DFT results

| Formula | Method | Result |
|---|---|---|
| 3C-SiC:VV⁰ [cap: 3 × Sn, strain (%): (+2, +2, +2)] | PBE | zero-phonon line energy 1.233 eV; total HR factor (S) 0.892; z component of the Stark dipole -4.18 D |
| negative NV centre in a diamond crystal under (0, 0, +1.5) percent strain | ΔSCF r2SCAN | zero-phonon line energy 1.942 eV |
| OV⁰ in 3C-SiC with back C at (+1.2, +0.6, +1)% strain | ΔSCF r2SCAN | zero-phonon line energy 1.025 eV |
| carbon-substituted h-BN (B sites (-1,0), (1,1) and N sites (-1,-1), (0,0)) | HSE06 | zero-phonon line energy 3.435 eV; total HR factor (S) 1.70; dipole moment change on excitation 8.69 D; triplet energy E$_T$ 2.80 eV |